DFT results

r²SCAN predicts that rhombohedral MgRh₄Sc₂Zn (R3̄m, No. 166) has a Zn-site field-gradient asymmetry parameter of 0.00, a magnitude of the Zn quadrupole coupling constant of 1.07 MHz and a maximum zinc nuclear quadrupole resonance (NQR) frequency of 0.321 MHz.
r²SCAN+rVV10 shifted to the HSE06 gap predicts that monoclinic C₇H₅N (Pc, No. 7) has a n(0) of 1.84, a high-frequency dielectric constant of 3.37, a 589 nm refractive index of 1.90, a long-wavelength Δn of 0.423, a birefringence (λ = 589 nm) of 0.480 and a V-number of 18.
r²SCAN gives orthorhombic MgSc₆Zn₅ (Immm, No. 71) a real part of the dielectric function at 633 nm of 0.65 and an imaginary permittivity ε″ at 633 nm of 17.
r²SCAN predicts that hexagonal As₂TiZr₆ (P6̄2m, No. 189) has an average Bader charge of Zr of 0.80 e, an average Bader charge of Ti of -1.03 e and an average Bader charge of As of -1.88 e.